DFT results

crystal	symmetry	method	result
rhombohedral tin arsenide (Sn₄As₃)	#166	r²SCAN	spin polarisation of the current, negative for the minority spin 0.00 %; lowest plasma frequency of any direction 3.77 eV; highest plasma frequency of any direction 5.40 eV; resistivity times mean free path 19.5 10⁻¹⁶ Ω m²; resistivity times mean free path, along the best axis 16.6 10⁻¹⁶ Ω m²; resistivity times mean free path, along the worst axis 29.6 10⁻¹⁶ Ω m²
rhombohedral magnesium rhodium antimonide (Mg₃Rh₄Sb)	#166	r²SCAN	spin polarisation of the current, negative for the minority spin 0.00 %; lowest plasma frequency of any direction 3.99 eV; highest plasma frequency of any direction 4.02 eV; resistivity times mean free path 22.1 10⁻¹⁶ Ω m²; resistivity times mean free path, along the best axis 22.0 10⁻¹⁶ Ω m²; resistivity times mean free path, along the worst axis 22.2 10⁻¹⁶ Ω m²
monoclinic zirconium telluride (ZrTe₃)	#11	r2SCAN+rVV10	spin polarisation of the current, negative for the minority spin 0.00 %; root-mean-square Fermi velocity 6.33 10⁵ m/s; lowest plasma frequency of any direction 0.73 eV; resistivity times mean free path 32.8 10⁻¹⁶ Ω m²; resistivity times mean free path, along the best axis 15.2 10⁻¹⁶ Ω m²; resistivity times mean free path, along the worst axis 338.9 10⁻¹⁶ Ω m²
rhombohedral SnAsSe₃	#160	r2SCAN+rVV10	spin polarisation of the current, negative for the minority spin 0.00 %; root-mean-square Fermi velocity 4.27 10⁵ m/s; lowest plasma frequency of any direction 2.72 eV; resistivity times mean free path 22.9 10⁻¹⁶ Ω m²; resistivity times mean free path, along the best axis 20.8 10⁻¹⁶ Ω m²; resistivity times mean free path, along the worst axis 28.6 10⁻¹⁶ Ω m²
tetragonal cerium ruthenium silicide (CeRu₂Si₂)	#139	r2SCAN+rVV10	spin polarisation of the current, negative for the minority spin -48 %; root-mean-square Fermi velocity 3.30 10⁵ m/s; lowest plasma frequency of any direction 2.70 eV; resistivity times mean free path 18.0 10⁻¹⁶ Ω m²; resistivity times mean free path, along the best axis 12.0 10⁻¹⁶ Ω m²; resistivity times mean free path, along the worst axis 24.0 10⁻¹⁶ Ω m²
monoclinic mercury zirconium sulfide (HgZrS₂)	#12	r2SCAN+rVV10	spin polarisation of the current, negative for the minority spin 0.00 %; root-mean-square Fermi velocity 4.03 10⁵ m/s; lowest plasma frequency of any direction 0.81 eV; resistivity times mean free path 56.4 10⁻¹⁶ Ω m²; resistivity times mean free path, along the best axis 32.8 10⁻¹⁶ Ω m²; resistivity times mean free path, along the worst axis 235.5 10⁻¹⁶ Ω m²
orthorhombic scandium ruthenium carbide (Sc₃RuC₄)	#71	r²SCAN	spin polarisation of the current, negative for the minority spin 0.00 %; lowest plasma frequency of any direction 1.70 eV; highest plasma frequency of any direction 3.62 eV; resistivity times mean free path 23.6 10⁻¹⁶ Ω m²; resistivity times mean free path, along the best axis 15.4 10⁻¹⁶ Ω m²; resistivity times mean free path, along the worst axis 67.8 10⁻¹⁶ Ω m²
monoclinic hafnium zirconium nitride (Hf₃Zr₂N₄)	#12	r²SCAN	spin polarisation of the current, negative for the minority spin 0.00 %; lowest plasma frequency of any direction 3.19 eV; highest plasma frequency of any direction 3.96 eV; resistivity times mean free path 18.8 10⁻¹⁶ Ω m²; resistivity times mean free path, along the best axis 17.2 10⁻¹⁶ Ω m²; resistivity times mean free path, along the worst axis 21.7 10⁻¹⁶ Ω m²
rhombohedral scandium zirconium nitride (ScZr₃N₄)	#166	r²SCAN	spin polarisation of the current, negative for the minority spin 0.00 %; lowest plasma frequency of any direction 5.43 eV; highest plasma frequency of any direction 7.20 eV; resistivity times mean free path 9.9 10⁻¹⁶ Ω m²; resistivity times mean free path, along the best axis 8.6 10⁻¹⁶ Ω m²; resistivity times mean free path, along the worst axis 14.3 10⁻¹⁶ Ω m²
monoclinic intermetallic Li₃Ag₆In	#11	r²SCAN	spin polarisation of the current, negative for the minority spin 0.00 %; lowest plasma frequency of any direction 4.70 eV; highest plasma frequency of any direction 6.22 eV; resistivity times mean free path 15.5 10⁻¹⁶ Ω m²; resistivity times mean free path, along the best axis 11.7 10⁻¹⁶ Ω m²; resistivity times mean free path, along the worst axis 19.2 10⁻¹⁶ Ω m²
W3Mo	Fm-3m	r²SCAN	spin polarisation of the current, negative for the minority spin 0.00 %; lowest plasma frequency of any direction 7.19 eV; highest plasma frequency of any direction 7.19 eV; resistivity times mean free path 8.9 10⁻¹⁶ Ω m²; resistivity times mean free path, along the best axis 8.9 10⁻¹⁶ Ω m²; resistivity times mean free path, along the worst axis 8.9 10⁻¹⁶ Ω m²
tetragonal intermetallic MgV₄Os₅	#123	r²SCAN	spin polarisation of the current, negative for the minority spin 6 %; lowest plasma frequency of any direction 0.77 eV; highest plasma frequency of any direction 4.62 eV; resistivity times mean free path 13.5 10⁻¹⁶ Ω m²; resistivity times mean free path, along the best axis 9.2 10⁻¹⁶ Ω m²; resistivity times mean free path, along the worst axis 225.6 10⁻¹⁶ Ω m²
monoclinic strontium rhodium silicide (SrRh₄Si₃)	#11	r²SCAN	spin polarisation of the current, negative for the minority spin 0.00 %; lowest plasma frequency of any direction 1.83 eV; highest plasma frequency of any direction 3.48 eV; resistivity times mean free path 23.7 10⁻¹⁶ Ω m²; resistivity times mean free path, along the best axis 17.4 10⁻¹⁶ Ω m²; resistivity times mean free path, along the worst axis 59.4 10⁻¹⁶ Ω m²
cubic intermetallic Sc₂ZrAg	#225	r²SCAN	spin polarisation of the current, negative for the minority spin 10 %; lowest plasma frequency of any direction 3.16 eV; highest plasma frequency of any direction 3.16 eV; resistivity times mean free path 21.1 10⁻¹⁶ Ω m²; resistivity times mean free path, along the best axis 21.1 10⁻¹⁶ Ω m²; resistivity times mean free path, along the worst axis 21.1 10⁻¹⁶ Ω m²
hexagonal intermetallic Li₂Ag	#191	r2SCAN+rVV10	spin polarisation of the current, negative for the minority spin 0.00 %; root-mean-square Fermi velocity 9.12 10⁵ m/s; lowest plasma frequency of any direction 6.66 eV; resistivity times mean free path 10.5 10⁻¹⁶ Ω m²; resistivity times mean free path, along the best axis 10.1 10⁻¹⁶ Ω m²; resistivity times mean free path, along the worst axis 10.7 10⁻¹⁶ Ω m²
orthorhombic potassium platinum arsenide (K₂PtAs)	#63	r²SCAN	spin polarisation of the current, negative for the minority spin -29 %; lowest plasma frequency of any direction 0.49 eV; highest plasma frequency of any direction 3.55 eV; resistivity times mean free path 46.6 10⁻¹⁶ Ω m²; resistivity times mean free path, along the best axis 17.0 10⁻¹⁶ Ω m²; resistivity times mean free path, along the worst axis 754.3 10⁻¹⁶ Ω m²
cubic potassium barium niobium oxide (K₃BaNb₄O₁₂)	#229	r2SCAN+rVV10	spin polarisation of the current, negative for the minority spin 0.00 %; root-mean-square Fermi velocity 5.27 10⁵ m/s; lowest plasma frequency of any direction 2.89 eV; resistivity times mean free path 31.0 10⁻¹⁶ Ω m²; resistivity times mean free path, along the best axis 31.0 10⁻¹⁶ Ω m²; resistivity times mean free path, along the worst axis 31.0 10⁻¹⁶ Ω m²
tetragonal scandium zirconium nitride (ScZr₄N₄)	#87	r²SCAN	spin polarisation of the current, negative for the minority spin 0.00 %; lowest plasma frequency of any direction 3.64 eV; highest plasma frequency of any direction 4.82 eV; resistivity times mean free path 15.4 10⁻¹⁶ Ω m²; resistivity times mean free path, along the best axis 12.5 10⁻¹⁶ Ω m²; resistivity times mean free path, along the worst axis 17.4 10⁻¹⁶ Ω m²
HfNiAu	Pnma	r²SCAN	spin polarisation of the current, negative for the minority spin 0.00 %; lowest plasma frequency of any direction 2.63 eV; highest plasma frequency of any direction 4.42 eV; resistivity times mean free path 16.8 10⁻¹⁶ Ω m²; resistivity times mean free path, along the best axis 11.8 10⁻¹⁶ Ω m²; resistivity times mean free path, along the worst axis 26.5 10⁻¹⁶ Ω m²
tetragonal intermetallic ZrNbCu	#129	r²SCAN	spin polarisation of the current, negative for the minority spin 0.00 %; lowest plasma frequency of any direction 3.52 eV; highest plasma frequency of any direction 5.71 eV; resistivity times mean free path 9.2 10⁻¹⁶ Ω m²; resistivity times mean free path, along the best axis 7.3 10⁻¹⁶ Ω m²; resistivity times mean free path, along the worst axis 19.0 10⁻¹⁶ Ω m²
tetragonal intermetallic LaLuPt	#129	r2SCAN+D4	spin polarisation of the current, negative for the minority spin 0.00 %; root-mean-square Fermi velocity 4.19 10⁵ m/s; plasma frequency along a 3.56 eV; plasma frequency along b 3.56 eV; plasma frequency along c 5.12 eV; lowest plasma frequency of any direction 3.56 eV
InZr2Se4	P2/m	r2SCAN+rVV10	spin polarisation of the current, negative for the minority spin 0.00 %; root-mean-square Fermi velocity 4.75 10⁵ m/s; lowest plasma frequency of any direction 1.44 eV; resistivity times mean free path 31.2 10⁻¹⁶ Ω m²; resistivity times mean free path, along the best axis 20.7 10⁻¹⁶ Ω m²; resistivity times mean free path, along the worst axis 116.6 10⁻¹⁶ Ω m²
tetragonal ordered Hf₀.₅Zr₀.₅C	#123	r2SCAN+rVV10	spin polarisation of the current, negative for the minority spin 0.00 %; root-mean-square Fermi velocity 6.56 10⁵ m/s; lowest plasma frequency of any direction 3.23 eV; resistivity times mean free path 31.8 10⁻¹⁶ Ω m²; resistivity times mean free path, along the best axis 29.1 10⁻¹⁶ Ω m²; resistivity times mean free path, along the worst axis 33.3 10⁻¹⁶ Ω m²
rhombohedral intermetallic Pt₂AuZn₄	#166	r²SCAN	spin polarisation of the current, negative for the minority spin 0.00 %; lowest plasma frequency of any direction 5.79 eV; highest plasma frequency of any direction 6.88 eV; resistivity times mean free path 10.8 10⁻¹⁶ Ω m²; resistivity times mean free path, along the best axis 9.9 10⁻¹⁶ Ω m²; resistivity times mean free path, along the worst axis 13.0 10⁻¹⁶ Ω m²
trigonal Ti₃C₂N	#164	r²SCAN	spin polarisation of the current, negative for the minority spin 0.00 %; lowest plasma frequency of any direction 4.21 eV; highest plasma frequency of any direction 5.41 eV; resistivity times mean free path 13.3 10⁻¹⁶ Ω m²; resistivity times mean free path, along the best axis 11.6 10⁻¹⁶ Ω m²; resistivity times mean free path, along the worst axis 18.6 10⁻¹⁶ Ω m²
Ni4Be3Si	R-3m	r²SCAN	spin polarisation of the current, negative for the minority spin 0.00 %; lowest plasma frequency of any direction 5.36 eV; highest plasma frequency of any direction 6.10 eV; resistivity times mean free path 7.5 10⁻¹⁶ Ω m²; resistivity times mean free path, along the best axis 7.1 10⁻¹⁶ Ω m²; resistivity times mean free path, along the worst axis 8.4 10⁻¹⁶ Ω m²
monoclinic titanium telluride (TiTe₃)	#11	r²SCAN	spin polarisation of the current, negative for the minority spin 0.00 %; lowest plasma frequency of any direction 0.98 eV; highest plasma frequency of any direction 6.07 eV; resistivity times mean free path 25.5 10⁻¹⁶ Ω m²; resistivity times mean free path, along the best axis 12.6 10⁻¹⁶ Ω m²; resistivity times mean free path, along the worst axis 211.4 10⁻¹⁶ Ω m²
hexagonal strontium silver germanide (SrAgGe)	#187	r²SCAN	spin polarisation of the current, negative for the minority spin 0.00 %; lowest plasma frequency of any direction 3.66 eV; highest plasma frequency of any direction 5.61 eV; resistivity times mean free path 19.3 10⁻¹⁶ Ω m²; resistivity times mean free path, along the best axis 12.1 10⁻¹⁶ Ω m²; resistivity times mean free path, along the worst axis 27.6 10⁻¹⁶ Ω m²
Sc2SbTe	P-6m2	r²SCAN	spin polarisation of the current, negative for the minority spin 0.00 %; lowest plasma frequency of any direction 2.95 eV; highest plasma frequency of any direction 3.73 eV; resistivity times mean free path 22.5 10⁻¹⁶ Ω m²; resistivity times mean free path, along the best axis 16.5 10⁻¹⁶ Ω m²; resistivity times mean free path, along the worst axis 27.5 10⁻¹⁶ Ω m²
A15 Mo₃Si	-	r²SCAN	spin polarisation of the current, negative for the minority spin 0.00 %; lowest plasma frequency of any direction 5.75 eV; highest plasma frequency of any direction 5.75 eV; resistivity times mean free path 9.7 10⁻¹⁶ Ω m²; resistivity times mean free path, along the best axis 9.7 10⁻¹⁶ Ω m²; resistivity times mean free path, along the worst axis 9.7 10⁻¹⁶ Ω m²
cubic intermetallic Y₄PdCd	#216	r²SCAN	spin polarisation of the current, negative for the minority spin 0.00 %; lowest plasma frequency of any direction 1.44 eV; highest plasma frequency of any direction 1.44 eV; resistivity times mean free path 40.2 10⁻¹⁶ Ω m²; resistivity times mean free path, along the best axis 40.2 10⁻¹⁶ Ω m²; resistivity times mean free path, along the worst axis 40.2 10⁻¹⁶ Ω m²
NbN	Fm-3m	r²SCAN	spin polarisation of the current, negative for the minority spin 0.00 %; lowest plasma frequency of any direction 9.72 eV; highest plasma frequency of any direction 9.72 eV; resistivity times mean free path 5.1 10⁻¹⁶ Ω m²; resistivity times mean free path, along the best axis 5.1 10⁻¹⁶ Ω m²; resistivity times mean free path, along the worst axis 5.1 10⁻¹⁶ Ω m²